First-principles data

La1 N2 O1 Ta1 (No. 26), C_N (6-fold site), substitution level 1/16
functional: r²SCAN
total spin magnetic moment of the cell: 1 μB
highest spin moment of any atom: 0.362 μB

As1 In3 N2 (No. 156), Ge_As (site 2 of 2), substitution level 1/6
functional: r²SCAN
remark: doubtful: the moment doesn't fit the electron count, so bands are partly filled on this k-mesh
total spin magnetic moment of the cell: 0.748 μB
highest spin moment of any atom: 0.089 μB